DFT results

| Formula | System | Theory | Remark | Isotropic hyperfine interaction with the ²⁹Si nucleus [MHz] | Anisotropic part b of the silicon-29 hyperfine interaction (where A∥ = a + 2b) [MHz] |
|---|---|---|---|---|---|
| diamond cubic silicon | Hf_i, charge 0, spin 1, about C3v symmetry, nucleus: Si with 4 Si at 2.31 to 2.36 Å, 4.83 Å from the atom with the most spin, mean of 3 alike | DD-PBE0 on HSE06 geometries | the ground state is unsure; sensitive to the k-mesh; the isotropic part lacks core polarization | -13.1 | -0.47 |